crystal, space group, system, functional, remark, formation energy E_f [eV]
PdNiZn5, P4/mmm, "neutral Ni vacancy, 28-atom cell, from the pure elements", r2SCAN meta-GGA, -, 0.83
AuAg, P-3m1, "neutral Au vacancy, 36-atom cell, Au-rich", r2SCAN+D4, doubtful: it includes the strain energy of another functional's geometry, 0.70
Mg-La-Bi compound MgLa14Bi, P4/mmm, "v_La^× (site 2 of 5), 32-atom cell, from the pure elements", DFT (PBEsol), -, 1.59
Li3VF6 (lithium vanadium fluoride), C2/c, "Va_F^× (site 1 of 9), 60-atom cell, from the pure elements", WC, doubtful: it includes the strain energy of another functional's geometry, 5.04
CaRhCoP2 (calcium rhodium cobalt phosphide), I-4m2, "Co_Rh^×, 25-atom cell, from the pure elements", r2SCAN+rVV10, doubtful: it includes the strain energy of another functional's geometry, 0.40
Li3CuCl4 (lithium copper chloride), R3m, "v_Li^× (site 3 of 3), 32-atom cell, from the pure elements", WC, doubtful: it includes the strain energy of another functional's geometry, 3.34
PbCdSn2Se4 (lead cadmium tin selenide), Pm, "v_Sn^× (site 1 of 2), 32-atom cell, from the pure elements", r2SCAN+rVV10, -, 0.58
CuInHf2O6 (copper indium hafnium oxide), R3, "Hf_i^×, 70-atom cell, from the pure elements", DFT-LDA, doubtful: it includes the strain energy of another functional's geometry, -1.09
Mn-Cu-Al compound Mn3CuAl4, P4/mmm, "v_Mn^× (site 2 of 2), 32-atom cell, from the pure elements", DFT (PBEsol), -, 1.04
La-Sc-Al compound LaSc3Al8, Cm, "La_Sc^× (next to 12 Al and 4 Sc), 36-atom cell, from the pure elements", r2SCAN-L, doubtful: it includes the strain energy of another functional's geometry, 0.34
covellite CuS, -, "v_Cu^× (4-fold site), 36-atom cell, S-rich", DFT (PBEsol), -, 0.33
ScPd, Pm-3m, "neutral Sc vacancy, 32-atom cell, Sc-rich", HSE06 hybrid DFT, doubtful: it includes the strain energy of another functional's geometry, 2.40
ordered Ba0.5Sr0.5PdZn, P-3m1, "v_Pd^×, 24-atom cell, from the pure elements", DFT (PBEsol), -, 1.42
Sn3Si3N8, C2, "neutral N vacancy (site 3 of 4), 28-atom cell, from the pure elements", mBEEF, doubtful: it includes the strain energy of another functional's geometry, 3.05
ZrRhAs (zirconium rhodium arsenide), P31m, "H_i^×, 27-atom cell, from the pure elements", r2SCAN+SOC, doubtful: it includes the strain energy of another functional's geometry, 0.62
CsRhSe2 (cesium rhodium selenide), R3m, "v_Cs^×, 28-atom cell, from the pure elements", HSE06 hybrid DFT, doubtful: it includes the strain energy of another functional's geometry, 1.72
Y5S7 (yttrium sulfide), C2/m, "v_S^× (site 4 of 4), 36-atom cell, S-rich", r2SCAN+rVV10, -, 5.08
Al2Sc6CO, Fm-3m, "Al_i^×, 30-atom cell, from the pure elements", MACE-MPA-0 (machine-learned potential), -, 2.79
La3YSb4 (lanthanum yttrium antimonide), Cmmm, "He_i^×, 32-atom cell, from the pure elements", HSE06 hybrid DFT, doubtful: it includes the strain energy of another functional's geometry, 1.23
Ba-Pd-Au-Zn compound Ba2PdAu3Zn4, P-4m2, "Au_Zn^× (site 3 of 3), 30-atom cell, from the pure elements", r2SCAN meta-GGA, -, -0.10
ScPtPd6, P4/mmm, "neutral Pt vacancy, 32-atom cell, from the pure elements", r2SCAN meta-GGA, -, 1.32
Y-Fe-Zn compound Y4FeZn3, P4/mmm, "Zn_Fe^×, 32-atom cell, from the pure elements", r2SCAN+rVV10, "doubtful: the run may have ended in a false, metastable or unconverged electronic or spin state", -1.66
ordered Ba0.5Sr0.5Al2O4, P-31m, "Sr_i^×, 42-atom cell, from the pure elements", rev-vdW-DF2, doubtful: it includes the strain energy of another functional's geometry, 4.87
Ga2PSb, P1, "neutral Ga vacancy (site 5 of 6), 24-atom cell, from the pure elements", r2SCAN meta-GGA, doubtful, 2.72